With r2SCAN+rVV10, we obtain for orthorhombic BaIn2Te2Se2 [F222] a total magnetic moment per atom of 0.0 μ_B/atom.
With r2SCAN+rVV10, we obtain for NaInCl4 [Pbcn] a ρ_calc of 3.06 g/cm3, a decomposition energy ΔE_d (compound minus competing phases) of 6 meV/atom and a cohesive energy (E_coh) of 3.19 eV atom⁻¹.
With r2SCAN, we obtain for L12 ScAl3 [Pm-3m] (elements: metals) a lowest formation energy of an A_B + B_A antisite defect pair of 3.08 eV.
With r2SCAN, we obtain for the (100) surface of TiNb5C4 [C2/m] a work function φ of 4.2 eV.
Calculations on trigonal CdSb2O6 [P-31m] with the study of doping limits (r2SCAN, against HSE06's band edges) yield an n-type doping limit below the conduction band minimum of -1.17 eV and a lowest Fermi level attainable by p-type doping, referenced to the VBM of 1.66 eV.
Calculations on the tetragonal Ni3Pt4Ga(114) surface [I4/mmm] with LDA yield a surface energy σ of 2.0 J/m2.
With r2SCAN+rVV10, we obtain for Ag2MgSnSe4 [I-42m] a bulk modulus B_0 of 52 GPa.
Calculations on Ag2GeS3 [Cmc21] with a search for surface states (r2SCAN) yield a calculated extent of unoccupied surface states into the band gap of 0.00 eV, a calculated extent of occupied surface states into the band gap of 0.00 eV and a calculated portion of the bandgap spanned by surface states of 0.00 eV.
Calculations on tetragonal AgCuZnSiTe4 [I-4] with r2SCAN yield a ρ_calc of 5.72 g/cm3, a decomposition energy ΔE_d (compound minus competing phases) of 0 meV/atom and a cohesive energy (E_coh) of 2.98 eV atom⁻¹.
With r2SCAN+U, we obtain for Y3WO7 [Cmcm] a ρ_calc of 6.50 g/cm3 and a decomposition energy ΔE_d (compound minus competing phases) of 15 meV/atom.
Calculations on the cubic Pd6CuTe(111) surface [Fm-3m] (slab: large) with the study of adsorption in BEEF-vdW (on RPBE's structures) yield a standard deviation of the carbon adsorption energy over the BEEF-vdW ensemble of 0.34 eV, a BEEF-vdW ensemble standard deviation of the CH3 adsorption energy of 0.16 eV and a Bayesian error estimate (BEEF-vdW) for the difference in carbon and CH3 adsorption energies of 0.37 eV.
With r2SCAN, we obtain for hexagonal Mg6CdIn [P-6m2] a bulk modulus B_0 of 45 GPa.
With r2SCAN, we obtain for the orthorhombic TiMnGe2(001) surface [Pbam] a work function φ of 4.9 eV.
Calculations on monoclinic CsAgZrTe3 [P2_1/m] with derived from HSE06, and from the study of doping limits (r2SCAN+rVV10, against HSE06's band edges) yield a separation of the n-type and p-type Fermi-level pinning energies of 1.55 eV.
With DD-r2SCANH with spin-orbit coupling, we obtain for Li3TlNb8O22 [P1] a calculated band gap E_g of 3.7 eV.
With r2SCAN+rVV10, we obtain for NaPt2Se3 [P63mc] a ρ_calc of 8.09 g/cm3, a decomposition energy ΔE_d (compound minus competing phases) of -13 meV/atom and a cohesive energy (E_coh) of 4.22 eV atom⁻¹.
With r2SCAN, we obtain for a neutral N vacancy in PrTa2N4 [Cmcm] (remark: 4f moments left out) a change in net magnetic moment per vacancy of 0.00 μ_B.
With HSE06, we obtain for orthorhombic Bi2O3 [Pccn] a total magnetic moment per atom of 0.0 μ_B/atom.
Calculations on monoclinic LiSrYS3 [C2/m] with G0W0 with spin-orbit coupling yield a calculated band gap E_g of 3.3 eV.
With r2SCAN, we obtain for Hf36CuSn18P17 [P-3m1] a G of 35 GPa and a Young's modulus E of 95 GPa.
With HSE06, we obtain for double perovskite Sr2LaBiO6 a calculated E_g^dir of 3.93 eV.
Calculations on the tetragonal BiZr2O2(103) surface [I4/mmm] with r2SCAN yield a work function φ of 3.5 eV.
With r2SCAN, we obtain for monoclinic TiPd3In [C2/c] a cell volume per atom of 16 A^3/atom.
Calculations on hexagonal CaZnOS [P6_3mc] with DD-RSH-CAM with spin-orbit coupling yield a calculated E_g^dir − E_g (DD-RSH-CAM) of 0.00 eV.
Calculations on the rhombohedral Ca3PdCu(0001) surface [R3] with r2SCAN yield a surface energy σ of 0.7 J/m2.
With the study of doping limits (r2SCAN, against HSE06's band edges), we obtain for rhombohedral ordered Hg0.2Zn0.8Te [R3m] an n-type doping limit below the conduction band minimum of 0.49 eV and a lowest Fermi level attainable by p-type doping, referenced to the VBM of -0.52 eV.
With RPBE, we obtain for the monoclinic Cu3Ga2(SeO3)6(101) surface [P2_1/c] (remark: relaxed again to a c axis 13% longer than its try's) an adsorption energy of atomic hydrogen at the GGA-RPBE level of -1.25 eV.
Calculations on rhombohedral Mn3Cu3Ga2 [R3m] with r2SCAN yield a formation energy per atom of -0.1 eV atom⁻¹.
With RPBE, we obtain for the cubic Pd3Se4(210) surface [Fd-3m] a surface energy σ of 0.4 J/m2.
With r2SCAN, we obtain for the monoclinic Co3Sn5Ge(10-1) surface [C2/m] a surface energy σ of 0.9 J/m2.
With PBEsol, we obtain for tetragonal InSb2Se [P4/mmm] a ρ_calc of 6.81 g/cm3, a decomposition energy ΔE_d (compound minus competing phases) of 76 meV/atom and an electronic DOS g(E_F) of 0.49 per eV per atom.
With r2SCAN+rVV10, we obtain for Ba6SrZr(BO3)6 [R-3] a G of 35 GPa and a Young's modulus E of 92 GPa.